DFT results

titanium monosilicide in Pnma, orthorhombic, random distribution of Si on the Ti sublattice, mean over directions with stationary atoms, defect-to-lattice-site ratio 6.2:100, or 12% of the titanium positions by LDA + Kubo-Greenwood on PBEsol geometries (remark: not checked against measurements; may be somewhat high, as the method gives the perfect crystal a resistivity too; the host has few or slow carriers, so it may be off severalfold; many defects may have changed form on relaxing) → ρ_res 160 micro-ohm cm, specific residual resistivity of the defects ρ0/c 26 μΩ cm per % of sites
AuAl in P21/m, antisite disorder, long-range order parameter 0.76, where 1 is ordered and 0 random, atoms at rest, averaged over directions by PBEsol + Kubo-Greenwood (remark: not checked against measurements; the perfect host distorts too; a cell changed shape, which a film might not allow) → ρ_res 54.1 micro-ohm cm
rhodium aluminide in Pm3̄m, cubic, random distribution of Ru on the Rh sublattice, mean over directions with stationary atoms, defect-to-lattice-site ratio 6.1:100, or 12% of the rhodium positions by LDA + Kubo-Greenwood on PBEsol geometries (remark: not checked against measurements; over 15% unsure, as the sampled cells differ; the extrapolation to zero broadening is over 20% unsure; the cells have too few levels near the Fermi level for a sure extrapolation) → ρ_res 9.1 micro-ohm cm, specific residual resistivity of the defects ρ0/c 1.5 μΩ cm per % of sites
nickel monoaluminide in Pm3̄m, cubic, random distribution of Ni on the Al sublattice, mean over directions with stationary atoms, defect-to-lattice-site ratio 11.8:100, or 24% of the aluminum positions by r2SCAN + Kubo-Greenwood on PBEsol geometries (remark: not checked against measurements; a cell changed shape, which a film might not allow) → ρ_res 36.3 micro-ohm cm, specific residual resistivity of the defects ρ0/c 3.1 μΩ cm per % of sites